Computed values

We ran MN15-L on infinite-layer SrCuO2 [P4/mmm, no. 123] (ε_biax = -3.6% in the (100) plane, all other strains zero) and found that its near-Fermi-level density of states (DOS, window half-width ≈ 0.2 eV) is 0.159 states/eV per atom and its avg. Fermi velocity v_F is 7.426 10⁵ m/s.
When thiourea (thiocarbamide) [Pnma, no. 62] (at 2 GPa) is calculated with SG4, the computed E_g is 3.15 eV.
We ran r²SCAN+D3(BJ)-ATM on C7H3ClN2O2 [P-1] (at 1.5 GPa) and found that its computed E_g^dir is 2.868 eV.
When C6H16ClN [P31c, no. 159] (at 1.5 GPa) is calculated with r²SCAN+D3(BJ) (remark: without LO-TO splitting), the highest optical phonon frequency at Γ is 3154 cm⁻¹.
When C17H10N5O8Se4 [P-1, no. 2] is calculated with HSE06+D3(BJ), the computed E_g^dir is 1.091 eV.
We ran r2SCAN on the Ca-Ir-In compound CaIr2In2 [I4/mmm, no. 139] (+3% strain applied along the [001] axis) and found that its atomic volume is 21.8 A^3/atom.
When Ag3TaSSe3 [R3m, no. 160] (-1% (11-20) biaxial strain) is calculated with HSE06, the atomic volume is 30.2 A^3/atom.
We ran PBEsol on Mg2Co2Si (magnesium cobalt silicide) [P4/mbm, no. 127] (remark: without LO-TO splitting) and found that its highest optical phonon frequency at Γ is 428 cm⁻¹.
When TiNb4Mo [F-43m] is calculated with PET-OMat-S (machine-learned potential) (remark: without LO-TO splitting), the highest optical phonon frequency at Γ is 357 cm⁻¹.
When Hf3Sb4 (hafnium antimonide) [I4/mmm, no. 139] is calculated with HSE06, the near-Fermi-level density of states (DOS, window half-width ≈ 0.2 eV) is 0.387 states/eV per atom.
When V2CrSi6 (vanadium chromium silicide) [C222, no. 21] (+2% (100) biaxial strain) is calculated with WC, the near-Fermi-level density of states (DOS, window half-width ≈ 0.2 eV) is 0.613 states/eV per atom.
When Ti6Tl2O (titanium thallium oxide) [Fm-3m, no. 225] is calculated with r2SCAN, the atomic volume is 16.3 A^3/atom.